reduced-density amorphous InGaZnO<sub>4</sub> (ρ = 5.53 g cm⁻³), Ga atom (bonded to 6 O at 1.85 to 2.31 Å), defect-free, quenched sample 7
functional: HSE06 on r2SCAN geometries
remark: such values missed their lab check; a learned potential made the glass; the sign means little, as η is near 1
quadrupole coupling C_Q of ⁷¹Ga: 30.9 MHz